| Formula | Space group | System | Method | Interatomic distance of the most elongated Ge-Te neighbor pair at 0% applied shear strain [Å] | Interatomic distance of the most elongated Ge-Te neighbor pair at 1.4% applied shear strain [Å] | Interatomic distance of the most elongated Ge-Te neighbor pair at 2.4% applied shear strain [Å] | Interatomic distance of the most elongated Ge-Te neighbor pair at 3% applied shear strain [Å] | Interatomic distance of the most elongated Ge-Te neighbor pair at 3.5% applied shear strain [Å] | Interatomic distance of the most elongated Ge-Te neighbor pair at 3.9% applied shear strain [Å] |
|---|---|---|---|---|---|---|---|---|---|
| GeTe | R3m | polar rhombohedral structure, in shear on (01-1-1) along [10-11], other stresses relaxed | r²SCAN | 2.817 | 2.829 | 2.842 | 2.849 | 2.854 | 2.868 |